First-principles data

Calculations on Rb$_5$Au$_3$O$_2$ (Pbam, #55) with r2SCAN+rVV10 shifted to the HSE06 gap yield a RI at 589 nm (along a) of 2.18, a refractive index along the b axis at 589 nm of 2.18 and a refractive index along the c axis at 589 nm of 2.13. Calculations on V$_2$CTe$_2$ (R$\bar{3}$m, #166) with HSE yield a calculated band gap of 0.00 eV. With r²SCAN, we obtain for YSc5Ni6 (Cmmm) an yttrium 4d occupation number per atom of 2.5, a DOS-weighted average of E − E$_F$ over occupied Y 4d states of -2.40 eV, a scandium 3d occupation number per atom of 1.9, a DOS-weighted average of E − E$_F$ over occupied Sc 3d states of -2.16 eV, a nickel 3d occupation number per atom of 8.9 and a DOS-weighted average of E − E$_F$ over occupied Ni 3d states of -2.05 eV. Calculations on anglesite (lead sulfate) (Pnma, #62) with r²SCAN yield an E$_{hull}$ of 0.0 meV per atom, an atomisation energy per atom of 4.44 eV/atom, a volumetric mass density of 6.30 g/cm^3 and an energy of formation including the spin-orbit interaction of -1.522 eV/atom. As measured, PbSO4 (Pnma) has a cohesive energy of 2390.4 kJ/mol, or 4.1291 eV per atom (standard enthalpy of atomisation at 298 K), a density of 6.323 g/cm³ (anglesite, calculated from X-ray cell) and a formation enthalpy of -920 kJ/mol, or -1.59 eV/atom (anglesite, 298 K). Calculations on α-La$_2$WO$_6$ with r²SCAN yield a lanthanum 5d occupation number per atom of 1.1, a DOS-weighted average of E − E$_{VBM}$ over occupied La 5d states of -2.63 eV, a lanthanum 4f occupation number per atom of 0.2, a DOS-weighted average of E − E$_{VBM}$ over occupied La 4f states of -1.56 eV, a tungsten 5d occupation number per atom of 3.0 and a DOS-weighted average of E − E$_{VBM}$ over occupied W 5d states of -4.11 eV. Calculations on Ag$_5$Te$_2$Se (C2/c, #15) with r2SCAN+rVV10 yield a nearest-neighbour Ag–Se distance of 2.55 Å and a nearest-neighbour Ag–Te distance of 2.73 Å. With r2SCAN+rVV10, we obtain for C$_{15}$H$_{12}$AgF$_3$N$_4$O$_3$S (P$\bar{1}$, #2) a V/N of 11.0 Å³ per atom. With r²SCAN, we obtain for Li$_2$Ga$_3$SbO$_8$ (R$\bar{3}$m, #166) a ΔE(VB1–VB2) of 0.00 eV.